* bare Cu(110) surface, reaction Ru(tmm)(CO)3 → Ru(tmm)(CO)2* + CO* (Ru(tmm)(CO)3 = tricarbonyl(trimethylenemethane)ruthenium) at a full inhibitor layer of aniline (bound by aniline → C6H6N* + ½ H2; 3.7 per nm²), less one molecule per cell,, in-plane cell area 1.08 nm², pressure of the gas 10 Pa: transition-state theory on r2SCAN+rVV10 (remark: not checked against measurements; the inhibitors move aside, over an unknown barrier; the product can fall back, so it assumes a further step that takes 1 s; the top may be a constrained point on the way into the layer; with estimated vibrations) log10 of the net rate per site in s⁻¹ at 150 °C, for this reaction in the absence of competing ones -6.8, log10 of the net rate per site in s⁻¹ at 250 °C, for this reaction in the absence of competing ones -8.1, log10 of the net rate per site in s⁻¹ at 350 °C, for this reaction in the absence of competing ones -9.0
* amorphous WO3 with 4.1 OH per nm² (a model of tungsten's native oxide), carrying the product of Mo(PhEt)2 → Mo(PhEt)* + PhEt, reaction Mo(PhEt)* + H2 → MoH(PhEt)* + H* (with that H on an atom that held the fragment), in-plane cell area 1.46 nm², pressure of the gas 10 Pa: transition-state theory on rev-vdW-DF2//r2SCAN+rVV10 (remark: not checked against measurements; a higher saddle may lie on the way; a lower path may exist; a spin crossing wasn't calculated; one patch of a glass that a learned potential made; the path runs on past a lower product; the precursor's own reaction is doubtful; the product can fall back, so it assumes a further step that takes 1 s; with estimated vibrations) log10 of the net rate per site in s⁻¹ at 150 °C, for this reaction in the absence of competing ones -11.2, log10 of the net rate per site in s⁻¹ at 250 °C, for this reaction in the absence of competing ones -10.9, log10 of the net rate per site in s⁻¹ at 350 °C, for this reaction in the absence of competing ones -10.7, log10 of the net rate per site in s⁻¹ at 450 °C, for this reaction in the absence of competing ones -10.6
* bare TiN(100) surface, reaction MoCl5 → MoCl4* + Cl* at a full inhibitor layer of methanesulfonic acid (bound by MeSO3H → CH3SO3* + ½ H2; 5.6 per nm²), in-plane cell area 1.78 nm², pressure of the gas 10 Pa: transition-state theory on r2SCAN+rVV10 (remark: not checked against measurements; from a constrained structure, not a true saddle; the adsorbed precursor is ionized, so this holds only at about one per cell; the final products' energy is unknown; with estimated vibrations) log10 of the net rate per site in s⁻¹ at 250 °C, for this reaction in the absence of competing ones -38.3, log10 of the net rate per site in s⁻¹ at 400 °C, for this reaction in the absence of competing ones -30.2, log10 of the net rate per site in s⁻¹ at 550 °C, for this reaction in the absence of competing ones -25.1
* bare Mo(110) surface, reaction [C2H5S]* + Mo(CO)6 → [C2H5S]Mo(CO)5* + CO at a full inhibitor layer of ethanethiol (bound by EtSH → C2H5S* + ½ H2; 5.9 per nm²), less one molecule per cell,, in-plane cell area 1.54 nm², pressure of the gas 10 Pa: transition-state theory on r2SCAN+rVV10 (remark: not checked against measurements; from a constrained structure, not a true saddle; the separated products may be too high; with estimated vibrations) log10 of the net rate per site in s⁻¹ at 150 °C, for this reaction in the absence of competing ones -10.7, log10 of the net rate per site in s⁻¹ at 250 °C, for this reaction in the absence of competing ones -9.4, log10 of the net rate per site in s⁻¹ at 350 °C, for this reaction in the absence of competing ones -8.4
* bare W(110) surface, reaction [C11H26NSi]* + Hf(NMe2)4 → NMe2* + [C11H26NSi]Hf(NMe2)3* (Hf(NMe2)4 = tetrakis(dimethylamido)hafnium) at a full inhibitor layer of (dimethylamino)dimethyl(octyl)silane (bound by SiMe2(nOct)(NMe2) → SiC11H26N* + CH3*; 1.3 per nm²), in-plane cell area 1.48 nm², pressure of the gas 10 Pa: transition-state theory on r2SCAN+rVV10 (remark: not checked against measurements; from a constrained structure, not a true saddle; the final products' energy is unknown; with estimated vibrations) log10 of the net rate per site in s⁻¹ at 150 °C, for this reaction in the absence of competing ones -28.8, log10 of the net rate per site in s⁻¹ at 250 °C, for this reaction in the absence of competing ones -24.6, log10 of the net rate per site in s⁻¹ at 350 °C, for this reaction in the absence of competing ones -21.7
* a-Si3N4 with an areal density of 4.3 per nm² for NH2 and 4.3 per nm² for NH, reaction [C8H18O3P]* + Mo(CO)6 → [C8H18O3P]Mo(CO)5* + CO at a full inhibitor layer of octylphosphonic acid (bound by OctPO3H2 + NH2* → PC8H18O3* + NH3; 4.3 per nm²), less one molecule per cell,, in-plane cell area 1.16 nm², pressure of the gas 10 Pa: transition-state theory on ωB97M-V//r2SCAN+rVV10 (remark: not checked against measurements; its edge-sharing tetrahedra may be unusually reactive; one patch of a glass that a learned potential made; the reference layer relaxed to a lower form; the slab has a lower form; with estimated vibrations) log10 of the net rate per site in s⁻¹ at 150 °C, for this reaction in the absence of competing ones -15.7, log10 of the net rate per site in s⁻¹ at 250 °C, for this reaction in the absence of competing ones -12.8, log10 of the net rate per site in s⁻¹ at 350 °C, for this reaction in the absence of competing ones -10.7
* bare Ru(0001), reaction Ru(EtCp)2 → C14H17Ru* + H* (by C-H scission; Ru(EtCp)2 = bis(ethylcyclopentadienyl)ruthenium) at a full inhibitor layer of (tert-butyl)(dimethylamino)dimethylsilane (bound by SiMe2(tBu)(NMe2) → SiC8H20N* + ½ H2; 1.9 per nm²), less one molecule per cell,, 1.57 nm² cell, gas at 10 Pa: transition-state theory on rev-vdW-DF2//r2SCAN+rVV10 (remark: not checked against measurements; an unconfirmed saddle; assumes that the H is carried off; the inhibitors move aside, over an unknown barrier; with estimated vibrations) log10 of the net rate per site in s⁻¹ at 150 °C, for this reaction in the absence of competing ones 4.2, log10 of the net rate per site in s⁻¹ at 250 °C, for this reaction in the absence of competing ones 4.1, log10 of the net rate per site in s⁻¹ at 350 °C, for this reaction in the absence of competing ones 4.1
* amorphous Si2N2O functionalized with NH2 at 1.7/nm², OH at 3.4/nm² and NH at 3.4/nm², reaction O-[C3H9Si]* + Hf(NMe2)4 → O-Hf(NMe2)3* + [C3H9Si]NMe2 (Hf(NMe2)4 = tetrakis(dimethylamido)hafnium) at a full inhibitor layer of (dimethylamino)trimethylsilane (bound by SiMe3(NMe2) + H* → SiC3H9* + C2H7N; 2.5 per nm²), in-plane cell area 1.18 nm², pressure of the gas 10 Pa: transition-state theory on ωB97M-V//r2SCAN+rVV10 (remark: not checked against measurements; an unconfirmed saddle; its edge-sharing tetrahedra may be unusually reactive; one patch of a glass that a learned potential made; the slab has a lower form; with estimated vibrations) log10 of the net rate per site in s⁻¹ at 150 °C, for this reaction in the absence of competing ones -32.0, log10 of the net rate per site in s⁻¹ at 250 °C, for this reaction in the absence of competing ones -27.6, log10 of the net rate per site in s⁻¹ at 350 °C, for this reaction in the absence of competing ones -24.6
* α-cristobalite SiO2(101) with 4.9 Q³ silanols per nm², reaction O-[C3H9Si]* + HfCl4 → O-HfCl3* + [C3H9Si]Cl at a full inhibitor layer of (dimethylamino)trimethylsilane (bound by SiMe3(NMe2) + H* → SiC3H9* + C2H7N; 2.5 per nm²), less one molecule per cell,, in-plane cell area 1.63 nm², pressure of the gas 10 Pa: transition-state theory on ωB97M-V//r2SCAN+rVV10 (remark: not checked against measurements; with estimated vibrations) log10 of the net rate per site in s⁻¹ at 150 °C, for this reaction in the absence of competing ones -11.3, log10 of the net rate per site in s⁻¹ at 250 °C, for this reaction in the absence of competing ones -8.7, log10 of the net rate per site in s⁻¹ at 350 °C, for this reaction in the absence of competing ones -7.5
* OH-terminated amorphous Ta2O5 (4.7 OH nm⁻²), reaction MoCl5 → MoCl4* + Cl* at a full inhibitor layer of aniline (bound by aniline + OH* → C6H6N* + H2O; 3.9 per nm²), less one molecule per cell,, in-plane cell area 1.27 nm², pressure of the gas 10 Pa: transition-state theory on optB88-vdW//r2SCAN+rVV10 (remark: not checked against measurements; a product has no bond to the surface, and might desorb; an unconfirmed saddle; one patch of a glass that a learned potential made; the adsorbed precursor is ionized, so this holds only at about one per cell; the product can fall back, so it assumes a further step that takes 1 s; the slab has a lower form; with estimated vibrations) log10 of the net rate per site in s⁻¹ at 550 °C, for this reaction in the absence of competing ones -8.3
* wurtzite CoO(0001) with 5.7 bridging OH per nm² (a model of cobalt's native oxide), reaction Si(nPr)(OMe)3 → Si(nPr)(OMe)2* + OMe* (Si(nPr)(OMe)3 = trimethoxy(propyl)silane), 1.40 nm² cell, gas at 10 Pa: transition-state theory on rev-vdW-DF2//r2SCAN+rVV10 (remark: this method missed its lab check on sticking probabilities; a higher saddle may lie on the way; a lower path may exist; includes a rearrangement of the surface; the product can fall back, so it assumes a further step that takes 1 s; this method nearly closes the oxide's gap; with estimated vibrations) log10 of the net rate per site in s⁻¹ at 150 °C, for this reaction in the absence of competing ones 0.0, log10 of the net rate per site in s⁻¹ at 250 °C, for this reaction in the absence of competing ones -1.5, log10 of the net rate per site in s⁻¹ at 350 °C, for this reaction in the absence of competing ones -4.1, log10 of the net rate per site in s⁻¹ at 450 °C, for this reaction in the absence of competing ones -6.1
* hydroxylated hexagonal La2O3(0001), with 10.0 OH per nm², reaction MoO2Cl2 → MoO2Cl* + Cl*, 1.20 nm² cell, gas at 10 Pa: transition-state theory on rev-vdW-DF2//r2SCAN+rVV10 (remark: this method missed its lab check on sticking probabilities; a higher saddle may lie on the way; an unconfirmed saddle; includes a surface proton's move; other bonds change too; the product can fall back, so it assumes a further step that takes 1 s; the product is barely a minimum; the slab has a lower form; the surface has many forms, and lower ones may exist; with estimated vibrations) log10 of the net rate per site in s⁻¹ at 150 °C, for this reaction in the absence of competing ones -0.4, log10 of the net rate per site in s⁻¹ at 250 °C, for this reaction in the absence of competing ones -0.3, log10 of the net rate per site in s⁻¹ at 350 °C, for this reaction in the absence of competing ones -0.2, log10 of the net rate per site in s⁻¹ at 450 °C, for this reaction in the absence of competing ones -0.1
* Si0.5Ge0.5(100) with OH on each dimer's Si and H on its Ge, on alternate sides of the row, reaction Ge-H* + MoCl5 → Ge-MoCl4* + HCl, in-plane cell area 1.22 nm², pressure of the gas 10 Pa: transition-state theory on HSE06-D3(BJ)//r2SCAN+rVV10 (remark: r2SCAN+rVV10 missed its lab check on sticking probabilities; a higher saddle may lie on the way; an unconfirmed saddle; its electronic state is in doubt; one random arrangement of the alloy; with estimated vibrations) log10 of the net rate per site in s⁻¹ at 150 °C, for this reaction in the absence of competing ones 4.0, log10 of the net rate per site in s⁻¹ at 250 °C, for this reaction in the absence of competing ones 4.1, log10 of the net rate per site in s⁻¹ at 350 °C, for this reaction in the absence of competing ones 4.1, log10 of the net rate per site in s⁻¹ at 450 °C, for this reaction in the absence of competing ones 4.1
* Cu2O(100) with 5.6 bridging OH per nm² (a model of copper's native oxide), carrying the product of Mo(cht)(CO)3 → Mo(cht)(CO)2* + CO, reaction Mo(cht)(CO)2* + H2 → Mo(cht)(CO)2(H2) (which leaves the surface), in-plane cell area 1.43 nm², pressure of the gas 10 Pa: transition-state theory on optB88-vdW//r2SCAN+rVV10 (remark: not checked against measurements; the reference surface relaxed to a lower form) log10 of the net rate per site in s⁻¹ at 150 °C, for this reaction in the absence of competing ones -5.6, log10 of the net rate per site in s⁻¹ at 250 °C, for this reaction in the absence of competing ones -3.7, log10 of the net rate per site in s⁻¹ at 350 °C, for this reaction in the absence of competing ones -2.5, log10 of the net rate per site in s⁻¹ at 450 °C, for this reaction in the absence of competing ones -1.6
* aminated m-HfO2(001) with 3.8 bridging NH2/nm² and 3.8 bridging OH/nm², reaction Mo(CO)6 → MoC6O6* (in which its C bonds to the surface's O), in-plane cell area 1.06 nm², pressure of the gas 10 Pa: transition-state theory on rev-vdW-DF2//r2SCAN+rVV10 (remark: this method missed its lab check on sticking probabilities; the product can fall back, so it assumes a further step that takes 1 s; the slab has a lower form; with estimated vibrations) log10 of the net rate per site in s⁻¹ at 150 °C, for this reaction in the absence of competing ones -14.8, log10 of the net rate per site in s⁻¹ at 250 °C, for this reaction in the absence of competing ones -14.7, log10 of the net rate per site in s⁻¹ at 350 °C, for this reaction in the absence of competing ones -14.7, log10 of the net rate per site in s⁻¹ at 450 °C, for this reaction in the absence of competing ones -14.7
* amorphous-like RuO2 layer on Ru(0001) with 3.8 surface OH per nm² (modelling Ru's native oxide), reaction O-H* + HfCp2Cl2 → O-Hf(C5H5)2Cl* + HCl (HfCp2Cl2 = dichlorobis(cyclopentadienyl)hafnium), in-plane cell area 1.57 nm², pressure of the gas 10 Pa: transition-state theory on r2SCAN+rVV10 (remark: this method missed its lab check on sticking probabilities; a lower path may exist; includes a rearrangement of the surface; one patch of a glass that a learned potential made) log10 of the net rate per site in s⁻¹ at 150 °C, for this reaction in the absence of competing ones 4.1, log10 of the net rate per site in s⁻¹ at 250 °C, for this reaction in the absence of competing ones 4.1, log10 of the net rate per site in s⁻¹ at 350 °C, for this reaction in the absence of competing ones 4.0, log10 of the net rate per site in s⁻¹ at 450 °C, for this reaction in the absence of competing ones 3.9
* Co(0001) surface with a full monolayer of hydrogen adsorbed at fcc sites, reaction Ru(EtCp)2 → C14H17Ru* + H* (by C-H scission; Ru(EtCp)2 = bis(ethylcyclopentadienyl)ruthenium), in-plane cell area 0.84 nm², pressure of the gas 10 Pa: transition-state theory on rev-vdW-DF2//r2SCAN+rVV10 (remark: this method missed its lab check on sticking probabilities; another reaction may be faster; assumes that the H is carried off; crowded by its periodic images) log10 of the net rate per site in s⁻¹ at 150 °C, for this reaction in the absence of competing ones -13.7, log10 of the net rate per site in s⁻¹ at 250 °C, for this reaction in the absence of competing ones -11.2, log10 of the net rate per site in s⁻¹ at 350 °C, for this reaction in the absence of competing ones -9.5, log10 of the net rate per site in s⁻¹ at 450 °C, for this reaction in the absence of competing ones -8.3
* amorphous MoO3 with 4.1 OH per nm² (a model of molybdenum's native oxide), carrying the product of O-H* + Ru(acac)3 → O-Ru(acac)2* + Hacac, reaction Ru(acac)2* + H2 → RuH(acac)* + Hacac, 1.46 nm² cell, gas at 10 Pa: transition-state theory on optB88-vdW//r2SCAN+rVV10 (remark: not checked against measurements; one patch of a glass that a learned potential made; the precursor's own reaction is doubtful) log10 of the net rate per site in s⁻¹ at 150 °C, for this reaction in the absence of competing ones -14.5, log10 of the net rate per site in s⁻¹ at 250 °C, for this reaction in the absence of competing ones -13.4, log10 of the net rate per site in s⁻¹ at 350 °C, for this reaction in the absence of competing ones -10.3, log10 of the net rate per site in s⁻¹ at 450 °C, for this reaction in the absence of competing ones -8.0
* H-terminated Si(110) (one H per top-layer Si atom), reaction Si3H8 → SiH2(SiH3)* + SiH3* (opening one of the surface's Si-Si bonds), in-plane cell area 1.25 nm², pressure of the gas 10 Pa: transition-state theory on HSE06-D3(BJ)//r2SCAN+rVV10 (remark: r2SCAN+rVV10 missed its lab check on sticking probabilities; with estimated vibrations) log10 of the net rate per site in s⁻¹ at 150 °C, for this reaction in the absence of competing ones -31.7, log10 of the net rate per site in s⁻¹ at 250 °C, for this reaction in the absence of competing ones -25.8, log10 of the net rate per site in s⁻¹ at 350 °C, for this reaction in the absence of competing ones -21.7, log10 of the net rate per site in s⁻¹ at 450 °C, for this reaction in the absence of competing ones -18.7
* wurtzite-phase ZnO(0001) hydroxylated to a coverage of 5.6 bridge-bonded OH per nm², reaction O-[C3H9Si]* + MoCl5 → O-MoCl4* + [C3H9Si]Cl at a full inhibitor layer of (dimethylamino)trimethylsilane (bound by SiMe3(NMe2) + H* → SiC3H9* + C2H7N; 2.8 per nm²), in-plane cell area 1.44 nm², pressure of the gas 10 Pa: transition-state theory on rev-vdW-DF2//r2SCAN+rVV10 (remark: not checked against measurements; a surface atom is drawn up, over an unknown barrier; from a constrained structure, not a true saddle; may be too low, as electrons probably enter the slab's coarsely sampled conduction band; other bonds change too; the polar slab has an unscreened field; the top may be a constrained point on the way into the layer; with estimated vibrations) log10 of the net rate per site in s⁻¹ at 250 °C, for this reaction in the absence of competing ones -14.8, log10 of the net rate per site in s⁻¹ at 400 °C, for this reaction in the absence of competing ones -11.8, log10 of the net rate per site in s⁻¹ at 550 °C, for this reaction in the absence of competing ones -9.9
* 4H-SiC(0001) surface with one OH group bonded to each topmost Si, reaction Ru(dmbd)(CO)3 → Ru(dmbd)(CO)2* + CO (Ru(dmbd)(CO)3 = tricarbonyl(2,3-dimethylbutadiene)ruthenium), in-plane cell area 0.98 nm², pressure of the gas 10 Pa: transition-state theory on rev-vdW-DF2//r2SCAN+rVV10 (remark: this method missed its lab check on sticking probabilities; from a constrained structure, not a true saddle; on the hexagonally stacked one of this polytype's two terraces; with estimated vibrations) log10 of the net rate per site in s⁻¹ at 150 °C, for this reaction in the absence of competing ones -22.4, log10 of the net rate per site in s⁻¹ at 250 °C, for this reaction in the absence of competing ones -18.8, log10 of the net rate per site in s⁻¹ at 350 °C, for this reaction in the absence of competing ones -16.2, log10 of the net rate per site in s⁻¹ at 450 °C, for this reaction in the absence of competing ones -14.3
* clean NiSi(010) (Pnma setting, b the shortest axis), reaction MoO2Cl2 → MoO2Cl2* (between the inhibitors) at a full inhibitor layer of butanethiol (bound by BuSH → C4H9S* + H*; 4.4 per nm²), less one molecule per cell,, in-plane cell area 1.13 nm², pressure of the gas 10 Pa: transition-state theory on rev-vdW-DF2//r2SCAN+rVV10 (remark: not checked against measurements; from a constrained structure, not a true saddle; other bonds change too; the reference layer relaxed to a lower form; the slab has a lower form; the top may be a constrained point on the way into the layer; with estimated vibrations) log10 of the net rate per site in s⁻¹ at 250 °C, for this reaction in the absence of competing ones -0.3, log10 of the net rate per site in s⁻¹ at 400 °C, for this reaction in the absence of competing ones -0.9, log10 of the net rate per site in s⁻¹ at 550 °C, for this reaction in the absence of competing ones -3.2
* bare Ta(110) surface, reaction MoF6 → MoF4* + F* + F* (in which further bonds part too), in-plane cell area 1.23 nm², pressure of the gas 10 Pa: transition-state theory on optB88-vdW//r2SCAN+rVV10 (remark: r2SCAN+rVV10 missed its lab check on sticking probabilities; a higher saddle may lie on the way; a lower path may exist; from a constrained structure, not a true saddle; its electronic state is in doubt; other bonds change too; the adsorbed molecule has a nearly broken bond; the path was followed in a higher electronic state; with estimated vibrations) log10 of the net rate per site in s⁻¹ at 150 °C, for this reaction in the absence of competing ones 4.2, log10 of the net rate per site in s⁻¹ at 250 °C, for this reaction in the absence of competing ones 4.2, log10 of the net rate per site in s⁻¹ at 350 °C, for this reaction in the absence of competing ones 4.2, log10 of the net rate per site in s⁻¹ at 450 °C, for this reaction in the absence of competing ones 4.1
* bare tetragonal W2N(001), of the β-Mo2N type, reaction Ru(EtCp)2 → C14H17Ru* + H* (by C-H scission, on the surface's metal atoms; Ru(EtCp)2 = bis(ethylcyclopentadienyl)ruthenium) at a full inhibitor layer of (dimethylamino)trimethylsilane (bound by SiMe3(NMe2) → SiC5H14N* + ½ H2; 2.0 per nm²), 1.46 nm² cell, gas at 10 Pa: transition-state theory on optB88-vdW//r2SCAN+rVV10 (remark: not checked against measurements; assumes that the H is carried off; its electronic state is in doubt; the slab has a lower form; the top may be a constrained point on the way into the layer; with estimated vibrations) log10 of the net rate per site in s⁻¹ at 150 °C, for this reaction in the absence of competing ones -6.6, log10 of the net rate per site in s⁻¹ at 250 °C, for this reaction in the absence of competing ones -5.8, log10 of the net rate per site in s⁻¹ at 350 °C, for this reaction in the absence of competing ones -5.2